Formula	Symmetry	Case	observed	Theory	Remark	Result
Pt4ZnAl3	I4/mmm	(100) surface, 8.0 Å film	-	PET-MAD-S 1.6 (machine-learned potential)	-	E_surf 1.55 J m-2
(001)-oriented Hf2 Zn3 surface	Cmcm	slab thickness = 6.3 Å	-	HSE06	-	theoretical electronic band gap 0.00 eV
Bi3 Ca2 Zn2	P-1	Pb-on-Bi substitution (Pb_Bi) (next to 1 Bi, 6 Ca and 1 Zn), 1 out of 12	-	r²SCAN	-	a-axis length 4.568 Å; cell parameter along the b axis 8.762 Å; unit cell dimension c 10.50 Å; average of the 8 shortest interatomic distances from the doping site 3.245 Å; ΔV/V (per-atom volumes) -0.318 %
B2 Cr1 W1	I41md	-	-	LAK	-	near-Fermi-level density of states (DOS, window half-width ≈ 0.4 eV) 0.436 states/eV per atom
MgYCu	Pbcm	Au substituting for Mg, 1 in 8	-	optB88-vdW	doubtful: it includes the strain energy of another functional's geometry	substitution energy -1.34 eV
GaSe	-	As substituting for Se in a sheet, 1 in 18	-	r²SCAN	-	electron affinity 5.41 eV
(11-20)-oriented Au1 Hf4 N2 Sn1 surface	P-6m2	slab thickness = 8.1 Å	-	PBEsol	-	E_surf 1.88 J m-2
Co8 Rh1 S8	I4/mmm	N-on-S substitution (N_S) (5-fold site), 1 out of 16	-	PET-OMat-S (machine-learned potential)	-	substitution energy 2.09 eV
Mg6LaSc	P4/mmm	W substituting for Sc, 1 in 4	-	rMS-RPBEl	doubtful: it includes the strain energy of another functional's geometry	substitution energy 3.40 eV
Cd5Hg2S6Se	Imm2	neutral S-on-Hg antisite (next to 4 S), 28-atom cell, from the pure elements	-	PET-OMat-S (machine-learned potential)	doubtful: the cell, or its vacuum, may be too small for this result	energy of formation 1.51 eV
HfTi7N4	Imm2	(010) surface, 6.9 Å film	-	HSE06	-	near-Fermi-level density of states (DOS, window half-width ≈ 0.2 eV) 0.418 states/eV per atom
P1 S1 Sb2 Sc4	Cmmm	-	-	LAK	doubtful: it includes the strain energy of another functional's geometry	formation energy per atom -1.24 eV/atom
(010)-oriented Ga2 O7 V2 surface	C2/m	slab thickness = 8.5 Å	-	HISS	-	ionization potential 7.58 eV
filled skutterudite SrPt4Ge12	-	Al-on-Ge substitution (Al_Ge), 1 out of 24	-	N12	doubtful: it includes the strain energy of another functional's geometry	substitution energy 0.19 eV
ScAlCl6	R3	-	-	r2SCAN+D3(BJ)	-	formation energy per atom -2.14 eV/atom
(100)-oriented In3 Mg2 Pd2 surface	C2/m	slab thickness = 13.7 Å	-	r²SCAN	-	E_surf 0.95 J m-2
(11-20)-oriented H6 Ni1 Sr1 surface	R-3m	slab thickness = 11.6 Å	-	HSE06	-	theoretical direct band gap 2.912 eV
(001)-oriented B1 Rh6 Zn5 surface	Immm	slab thickness = 18.4 Å	-	HSE06	-	near-Fermi-level density of states (DOS, window half-width ≈ 0.2 eV) 0.337 states/eV per atom
Hf1 Se6 Sn2	R-3	-	-	HSE06+D3	-	V/N 26.8 Å3/atom
Fe4 Pd4 Rh1	I4/mmm	-	-	PBEsol	-	near-Fermi-level density of states (DOS, window half-width ≈ 0.2 eV) 1.130 states/eV per atom; spin polarisation in the vicinity of the Fermi level -57.68 %; maximum site-projected spin moment 2.941 μB
Be1 Si1 Te4 Tl2	-	slab model of the (100) surface, film thickness ~8 Å, plane indexed on the ordered lattice, Se replacing the outermost Te atoms	-	BEEF-vdW	-	ionization potential 5.86 eV
BiSeI (bismuth selenoiodide)	Pnma	(010) slab, slab thickness = 8.5 Å	-	LDA	doubtful: it includes the strain energy of another functional's geometry	E_surf 0.37 J m-2
Ga2 Hf3 Ru4 Sc3	I4/mmm	-	-	LDA	-	theoretical electronic band gap 0.00 eV
Al1 Cu3 Ti1	R3m	-	-	r²SCAN	-	theoretical electronic band gap 0.00 eV
(100)-oriented Au2 Bi2 Ge1 surface	P-1	slab thickness = 7.9 Å	-	HSE06	-	theoretical electronic band gap 0.00 eV
α-cristobalite SiO2	P41212	(101) surface, 4.1 Å film	SiO2 (phase not stated): mean surface energy = 0.2577 J/m² (powder, filler surface in air, sum of dispersion and polar components, gravimetric wetting measurement)	WC	doubtful: it includes the strain energy of another functional's geometry	E_surf 0.66 J m-2
TiSi (titanium monosilicide)	Cmcm	(010) slab, slab thickness = 14.0 Å	-	PET-OMat-S (machine-learned potential)	-	E_surf 1.69 J m-2
Al1 Cr1 La3 S7	P63	Cl-on-S substitution (Cl_S) (site 1 of 3), 1 out of 14	-	PBEsol	-	substitution energy 0.37 eV
Mo1 N3 Zr2	C2/m	neutral missing Mo atom (v_Mo), 36-atom host supercell	-	PBEsol	-	near-Fermi-level density of states (DOS, window half-width ≈ 0.4 eV) 0.319 states/eV per atom
CsIBr2	R-3m	(11-20) surface, 16.1 Å film	-	PBEsol	-	electron affinity 4.02 eV
(100)-oriented Cr1 Mo1 Nb6 surface	I4/mmm	slab thickness = 11.3 Å	-	r²SCAN	doubtful: the cells may be in different spin or electronic states, so their differences needn't come from the stated change	E_surf 2.42 J m-2
K3RbCd2Cl4Br4	Amm2	-	-	r²SCAN	-	formation energy per atom -1.78 eV/atom